hybrid DFT (HSE06) run on Cs₂Tl₂NiPdSe₄ (space group Pmn2₁, no. 31), periodic 2/2 multilayer finished: average bond length from Ni to its 4 closest atoms = 2.400 Å
DFT (r2SCAN) run on Cr₄CoNiB₄ (space group Pmmn, no. 59), periodic 2/2 multilayer finished: average bond length from Ni to its 4 closest atoms = 2.002 Å